## CaLaPd5Si2 in P4/mmm
DFT (r2SCAN) results
worst-axis resistivity scaling figure of merit ρ0 × λ: 23.7 ×10⁻¹⁶ Ω m²

## Ta₂CoNiIr₂Zn₂ in P-4m2, no. 115
DFT (r2SCAN) results
net magnetic moment μ: 0.00 μB per atom

## Co₂FeGeO₆ in R3, no. 146
r²SCAN+U results
electron effective mass m*: 17.00 mₑ

## Sr₄Pd₃Zn in Pmm2, no. 25
DFT (r2SCAN) results
single-crystal elastic constant C11: 55.9 GPa
single-crystal elastic constant C12: 27.6 GPa
single-crystal elastic constant C13: 25.6 GPa
single-crystal elastic constant C22: 60.0 GPa
single-crystal elastic constant C23: 28.9 GPa
single-crystal elastic constant C33: 48.8 GPa

## RbHgBrF₂ in P2₁/m, no. 11
r²SCAN+rVV10 shifted to the HSE06 gap results
static index of refraction (electronic only): 1.71
ε∞: 2.93
refractive index at 589 nm: 1.75
long-wavelength Δn: 0.186
birefringence (λ = 589 nm): 0.210
V-number: 27

## ScAu2Ga in P63/mmc
DFT (r2SCAN) results
unscreened plasma energy of the conduction electrons: 4.41 eV
lowest unscreened intraband plasma energy over electric-field directions: 3.22 eV
lowest volume plasmon energy Ep: 12.21 eV
solar absorptance at zero transmittance: 44 %
visible transmittance T_vis at a film thickness of 10 nm: 31 %
spectral width of the indefinite-permittivity range: 0.00 eV

## CuNi₂S₄ in Cmmm, no. 65
DFT (r2SCAN) results
shortest Cu–S bond length: 2.23 angstrom
shortest Ni–S bond length: 2.23 angstrom

## Ba₄PdTi₂O₁₀ in Cmce, no. 64
DFT (r2SCAN) results
shortest Ti–O bond length: 1.79 angstrom
shortest Pd–O bond length: 2.01 angstrom
shortest Ba–O bond length: 2.68 angstrom

## La₂YPdPt₂Sn₃ in Amm2, no. 38
DFT (r2SCAN) results
N_5d(EF) of La in states/(eV·La atom): 0.39
N_4f(EF) of La in states/(eV·La atom): 0.045
N_4d(EF) of Y in states/(eV·Y atom): 0.37
N_4d(EF) of Pd in states/(eV·Pd atom): 0.17
N_5d(EF) of Pt in states/(eV·Pt atom): 0.13
N_5s(EF) of Sn in states/(eV·Sn atom): 0.049

## Sc₂Rh₅B₂As in P4/mbm, no. 127
DFT (r2SCAN) results
unscreened plasma energy of the conduction electrons: 3.68 eV
lowest unscreened intraband plasma energy over electric-field directions: 1.96 eV
lowest volume plasmon energy Ep: 16.04 eV
solar absorptance at zero transmittance: 46 %
visible transmittance T_vis at a film thickness of 10 nm: 22 %
spectral width of the indefinite-permittivity range: 0.00 eV

## Nb3W(PO4)6 in R3
r²SCAN+U results
B/G ratio: 1.62
longitudinal wave speed cL: 5.73 km/s
sound velocity vT (shear mode): 3.34 km/s
Debye velocity: 3.70 km/s
θD: 454 K
amorphous limit of the lattice thermal conductivity: 1.2 W m-1 K-1

## IrH₂Br₆ in C2/c, no. 15
r²SCAN+rVV10 results
electron density-of-states effective mass: 7.1 mₑ
conduction-band effective DOS at 300 K: 4.7e+20 cm⁻³
separation between the lowest conduction band and the next one of the same spin: 1.77 eV
effective mass (holes): 3.2 mₑ
density-of-states mass md* for holes: 3.6 mₑ
valence band effective density of states Nv at 300 K: 1.7e+20 cm⁻³

## CaFeP2O7 in P-1
r²SCAN+U results
Bader volume averaged over Ca sites: 12.1 Å^3
Bader volume averaged over Fe sites: 10.0 Å^3
Bader volume averaged over P sites: 2.8 Å^3
Bader volume averaged over O sites: 14.2 Å^3

## K₂SrF₄ in Pbam, no. 55
DFT (r2SCAN) results
electron density-of-states effective mass: 0.59 mₑ
conduction-band effective DOS at 300 K: 1.1e+19 cm⁻³
energy offset of the second conduction band from the first: 0.91 eV
effective mass (holes): 21 mₑ
density-of-states mass md* for holes: 16 mₑ
valence band effective density of states Nv at 300 K: 1.6e+21 cm⁻³

## Sr₂Mg₂Pt in C2/c, no. 15
DFT (r2SCAN) results
DOS at the Fermi level (SOC included): 0.64 per eV per atom

## Ag₄In₃Sn₂ in C2/m, no. 12
DFT (r2SCAN) results
DOS at the Fermi level (SOC included): 0.36 per eV per atom

## CaPd₃P in P4/nmm, no. 129
DFT (r2SCAN) results
ratio of absorption cross-section to particle volume for a small sphere suspended in water at wavelengths of 400 to 700 nm: 18 μm²/μm³
ratio of absorption cross-section to particle volume for a small sphere suspended in water at wavelengths of 700 to 1350 nm: 5.7 μm²/μm³

## ZrCoIrZn in F-43m, no. 216
DFT (r2SCAN) results
abs(m_spin) on Co (SOC): 1.35 μB

## Ca2Rh4Sb3As in P-4m2
DFT (r2SCAN) results
reflectivity (450 nm): 37 %
reflectivity (550 nm): 47 %
reflectivity (633 nm): 52 %
reflectivity (650 nm): 55 %

## iodyl fluoride (IO₂F) in P2₁2₁2₁, no. 19
r²SCAN+rVV10 results
splitting of the top two valence bands: 0.00 eV

## HoCr₄Al₈ in I4/mmm, no. 139
DFT (r2SCAN) results
DOS(EF): 0.28 per eV per atom

## C8H12FeN2O4S in Pmc21
r²SCAN+rVV10 results
energy above hull (E_hull): 163 meV/atom
crystal binding energy relative to isolated atoms: 4.66 eV/atom
theoretical density: 1.90 g/cm3

## scandium vanadate (ScVO₄) in Cmcm, no. 63
r²SCAN shifted to the HSE06 gap results
refractive index na at 589 nm: 2.06
refractive index along the b axis at 589 nm: 2.12
n (E ∥ c, λ = 589 nm): 2.14

## SrRh₃C in Pm-3m, no. 221
DFT (r2SCAN) results
μ0M: 0.087 T
spin polarization at EF: -22 %